Simulation summary

DFT-HSE06 predicts that ordered Zr$_{0.5}$Hf$_{0.5}$SeTe (P2/m, monoclinic) (uniaxial [100] strain of +3%, laterally clamped) has a theoretical VBM–CBM gap of 0.00 eV. DFT-HSE06 predicts that MoSeTe (P3m1, trigonal) has a theoretical VBM–CBM gap of 0.00 eV. DFT-PBEsol gives PtNi7B4 (Cmm2) a theoretical VBM–CBM gap of 0.00 eV. DFT-PBEsol predicts that Cd$_3$Ni$_4$Si (P4/mmm, tetragonal) (pressurized to 9 GPa) has a theoretical VBM–CBM gap of 0.00 eV. rev-vdW-DF2 predicts that rock-salt InP (Fm-3m) has a theoretical VBM–CBM gap of 0.00 eV. When InP (sphalerite, F-43m) is measured, the band gap is 1.35 eV (at Γ). HSE12 predicts that AlB$_3$As$_4$ (R3m, rhombohedral) (under uniaxial strain of +3% in the [1$\bar{1}$00] direction) has a theoretical VBM–CBM gap of 0.88 eV. DFT-HSE06 predicts that PbHgS$_2$ (P2$_1$/m, monoclinic) has a theoretical VBM–CBM gap of 1.19 eV. DFT-HSE06 predicts that PbAl2SnO6 (P4/mmm) (on the lattice of BaAl2SnO6) has a theoretical VBM–CBM gap of 0.00 eV. vdW-DF-cx gives ordered In$_{0.5}$Ga$_{1.5}$NAs (Cm, monoclinic) (pressurized to 3 GPa) a theoretical VBM–CBM gap of 0.00 eV. GW (G0W0@PBE) predicts that ordered Ba$_{0.5}$Ca$_{0.5}$TiO$_3$ (Pmm2, orthorhombic) has a theoretical VBM–CBM gap of 3.98 eV. HSEsol predicts that LiCd$_2$GaS$_4$ (I$\bar{4}$, tetragonal) (+3% equibiaxial strain in (001)) has a theoretical VBM–CBM gap of 2.64 eV. LAK predicts that Rb$_2$PbSe$_2$ (Ibam, orthorhombic) has a theoretical VBM–CBM gap of 1.78 eV.